Calculated properties

AlN [Fm-3m], -1.6% biaxial strain in the (111) plane; r2SCAN; cell parameter a 3.994 Å; mass density 4.274 g cm⁻³; average distance from each atom to its closest neighbor 1.997 Å; minimum first-shell coordination distance d_min of Al 1.997 Å; longest Al bond length in the first coordination shell 1.997 Å; strain along the (111) plane normal 0.231 %; vs lab value: unstrained AlN (rock-salt (B1), Fm-3m): a = 4.045 Å (X-ray powder diffraction); unstrained AlN (wurtzite, P63mc): density 3.3 g/cm³ (298 K)